DFT results

Task: estimate the PBEsol result for As1 Nb4 P3 in C2, no. 5.
Answer: formation energy -1.01 eV/atom